Simulation summary

Formula; Space group; Case; Functional; Remark; Result; lab value
NaMnAs; P4/nmm; at 4.5 GPa; HSE06; doubtful: it relaxed to a cell whose proportions differ from the given one's by over 8%; atomic volume 20.4 A^3/atom; -
ordered Sn0.4Si0.2Ge0.4; R3m; -1.2% biaxial strain in the (0001) plane; TM; -; density of states within about 0.2 eV of the Fermi energy 0.124 states/eV per atom; -
Cd3HgS4; Pmm2; -; r²SCAN; -; ΔE_f -0.64 eV/atom; -
corundum-type Ti2O3; R-3c; +1.5% uniaxial strain along [1-100]; PBEsol+DMFT; -; computed bandgap energy 0.00 eV; unstrained Ti2O3 (corundum, R-3c): band gap = 0.1 eV (approximate, low-temperature insulating phase)
BaCoSeSO8; Cm; spins 120° spiral; vdW-DF-cx+U; -; largest local magnetic moment (spin contribution) 2.796 Bohr magnetons; -
C11H20N2O3; P1; -; LDA; -; computed bandgap energy 4.68 eV; -
Cs4ZnCdSb2H2; Pm; +1% uniaxial strain along [001]; r²SCAN; -; "strain energy per atom 0.144 meV atom⁻¹; axial stress under uniaxial loading (tensile positive) 0.132 GPa"; -
Cd1 Ge2; R-3m; on the lattice of MgGe2; PBEsol; -; "C13 65.16 GPa; C33 115.6 GPa; C44 18.56 GPa; Poisson's ratio from the Hill-averaged bulk and shear moduli 0.370; polycrystalline longitudinal elastic wave velocity v_l 3.885 km s⁻¹; polycrystalline transverse sound velocity 1.764 km s⁻¹"; -